Calculated properties

compound  symmetry  case  theory  remark  result  experiment
Al2SeS  R3m, No. 160  -  PBE+D3(BJ)  -  orientationally averaged effective hole mass (harmonic average) 0.506 m₀; G_VRH 19.53 GPa; E_Hill 48.82 GPa; C11 102.7 GPa; C12 27.00 GPa  -
CaAl2HfO6  P4/mmm, No. 123  -  r²SCAN  -  orientationally averaged effective hole mass (harmonic average) 0.831 m₀  -
lithium niobite  P63/mmc, No. 194  under 4.5 GPa pressure  r²SCAN  -  orientationally averaged effective hole mass (harmonic average) 0.646 m₀  -
Ti2N2O  Cmc21, No. 36  -  mBJ  doubtful  orientationally averaged effective hole mass (harmonic average) 2.463 m₀  -
tetragonal perovskite lead(II) titanate  -  (110) in-plane biaxial strain of -2.4%  vdW-DF-cx  -  orientationally averaged effective hole mass (harmonic average) 0.534 m₀  -
MgIn2S2Se2  C2  -  GGA-PBEsol  -  orientationally averaged effective hole mass (harmonic average) 0.379 m₀  -
Ba2LaTaO6  C2/m, No. 12  -  GGA-PBEsol  doubtful  orientationally averaged effective hole mass (harmonic average) 1.531 m₀  -
Mg3GeO4  Cm, No. 8  -  rev-vdW-DF2  -  orientationally averaged effective hole mass (harmonic average) 1.838 m₀  -
Cd2SSe  P-4m2  -1.2% biaxial strain in the (001) plane  PBE+rVV10L  -  orientationally averaged effective hole mass (harmonic average) 0.191 m₀  -
rutile-type silicon(IV) oxide  -  -  GGA-PBEsol  doubtful  orientationally averaged effective hole mass (harmonic average) 1.223 m₀  -
ZrSi2O6  C222, No. 21  under 4 GPa pressure  GGA-PBE  doubtful  orientationally averaged effective hole mass (harmonic average) 1.889 m₀  -
BaCaTi2O6  I-42m, No. 121  same cell size and shape as SrCaTi2O6  GGA-PBE  doubtful  orientationally averaged effective hole mass (harmonic average) 1.173 m₀  -
Zn7GeO8  Cm, No. 8  -  LDA  doubtful: the gap is so narrow that the bands may be inverted  orientationally averaged effective hole mass (harmonic average) 1.736 m₀  -
Ga3Al5As8  P3m1, No. 156  -  GGA-PBEsol  -  orientationally averaged effective hole mass (harmonic average) 0.194 m₀  -
ScInAlN3  Imm2, No. 44  -  GGA-PBEsol  -  orientationally averaged effective hole mass (harmonic average) 0.527 m₀  -
Ga2AlPAs2  I-4m2, No. 119  (100) in-plane biaxial strain of -3.6%  GGA-PBEsol  -  orientationally averaged effective hole mass (harmonic average) 0.196 m₀; strain-induced change in total energy 29.82 meV/atom; average in-plane stress (tensile positive) -6.112 GPa  -
InAl2P3  P3m1, No. 156  -  PBE+D4  -  orientationally averaged effective hole mass (harmonic average) 0.298 m₀  -
I-aurous bromide  -  [001], [100] shear strain component = +3.6%  PBE+D3(BJ)  -  orientationally averaged effective hole mass (harmonic average) 0.413 m₀; strain-induced change in total energy 0.042 meV/atom; σ_shear 0.017 GPa  -
KLiMn2O4  Pmm2, No. 25  -  GGA-PBE  doubtful  orientationally averaged effective hole mass (harmonic average) 1.178 m₀  -
Pb5STe4  I4/mmm  -  GGA-PBEsol  doubtful: the gap is so narrow that the bands may be inverted  orientationally averaged effective hole mass (harmonic average) 0.113 m₀  -
cesium trichlorogermanate  Pm-3m, No. 221  same cell size and shape as CsGeBr3  r²SCAN  -  orientationally averaged effective hole mass (harmonic average) 0.175 m₀; G_VRH 10.92 GPa; E_Hill 26.26 GPa; C11 30.32 GPa; C12 6.91 GPa  -
KLiO8I2  R-3m  at 7.5 GPa  GGA-PBEsol  doubtful  orientationally averaged effective hole mass (harmonic average) 1.909 m₀  -
zinc-blende gallium monophosphide  F-43m, No. 216  -  GGA-PBE  -  orientationally averaged effective hole mass (harmonic average) 0.198 m₀  hole mass 0.5 m_e (mean value)
Al2PSb  R3m  at 8 GPa  GGA-PBE  doubtful: the gap is so narrow that the bands may be inverted  orientationally averaged effective hole mass (harmonic average) 0.242 m₀  -
NaH2N  P42/ncm, No. 138  -  optB88-vdW  doubtful  orientationally averaged effective hole mass (harmonic average) 2.511 m₀  -
B12PbSn  P4/mmm  -  GGA-PBEsol  doubtful  orientationally averaged effective hole mass (harmonic average) 0.405 m₀  -
GaAl4PAs4  R3m, No. 160  -  GGA-PBE  -  orientationally averaged effective hole mass (harmonic average) 0.212 m₀; G_VRH 41.51 GPa; E_Hill 103.7 GPa; C11 131.9 GPa; C12 41.65 GPa  -
B3 aluminium arsenide  -  [001], [110] shear strain component = +1.5%  LDA  -  orientationally averaged effective hole mass (harmonic average) 0.250 m₀; strain-induced change in total energy 0.851 meV/atom; σ_shear 0.801 GPa  -
SnGe3O8  Immm, No. 71  -  GGA-PBEsol  -  orientationally averaged effective hole mass (harmonic average) 1.314 m₀  -
Hf2ZrTiSe8  I-42m, No. 121  -  GGA-PBE  doubtful: the gap is so narrow that the bands may be inverted  orientationally averaged effective hole mass (harmonic average) 0.325 m₀  -
B12GeC2  Cm  +1.2% uniaxial strain along [001]  GLLB-SC  doubtful  orientationally averaged effective hole mass (harmonic average) 0.809 m₀  -
HfSeS  P-3m1, No. 164  (0001) biaxial strain, ε∥ = +3%, ε⊥ = 0  LDA  -  orientationally averaged effective hole mass (harmonic average) 0.250 m₀; strain-induced change in total energy 16.78 meV/atom; average in-plane stress (tensile positive) 4.162 GPa  -